When the reaction O-H* + SiMe3(OEt) → O-SiMe3* + EtOH (first ligand exchange) on a-SiO$_{2}$ with 4.1 OH/nm² (periodic surface cell, 1.45 nm²) is calculated with r²SCAN+rVV10 (remark: this method missed its lab check on barriers; one patch of a glass that a learned potential made), the activation barrier from the adsorbed state is 1.31 eV, the transition-state energy relative to the separated reactants is 0.27 eV and the reverse barrier from the adsorbed products is 1.41 eV.